Calculated properties

triclinic GaH2Br5 (P1)
functional: r²SCAN with spin–orbit coupling
r2SCAN band gap with spin-orbit coupling: 3.80 eV

orthorhombic BaYCuO3 (Cmcm)
functional: r²SCAN with spin–orbit coupling
r2SCAN band gap with spin-orbit coupling: 3.18 eV